Computed values

* orthorhombic HfAu4Ga [Cmmm], (100) slab, 9.8 Å film: TASK work function Φ 4.52 eV
* monoclinic Fe7Co2PtNi4 [P2/m], substitutional copper impurity at the cobalt site (CuCo), 1 in 4: r²SCAN+rVV10 (remark: doubtful: it includes the strain energy of another functional's geometry) substitutional energy 0.23 eV
* tetragonal NiBi4 [P4/nbm], (101) slab, 9.0 Å film: optB86b-vdW work function Φ 4.14 eV
* tetragonal LaPd5Al2 [I4/mmm], (100) slab, 6.2 Å film: hybrid DFT (HSE06) theoretical energy gap 0.00 eV